Q: What does a search for surface states (r²SCAN) give for CdSiP2 chalcopyrite (remark: may differ on a face or cut of like energy)?
A: The theoretical in-gap extent of unoccupied surface states below the bulk CBM is 0.35 eV, the theoretical in-gap extent of occupied surface states above the bulk VBM is 0.00 eV and the theoretical energy range of the band gap covered by surface states is 0.35 eV.

Q: What does r²SCAN give for monoclinic Gd2MgPtO6 [P21/c, No. 14]?
A: The maximum local magnetic moment is 6.85 Bohr magnetons, the magnetization is 0.00 T and the energetic preference for ferromagnetism over the lowest-lying alternative ordering is -1 meV per magnetic atom.